DFT-r2SCAN predicts that Zn5Cd3Hg2Se2Te8 (space group Pm) (remark: doubtful: it includes the strain energy of another functional's geometry) has an energy of mixing from Cd4HgSeTe4 and Zn4HgSeTe4 in the R3m structure of 4.053 meV/atom.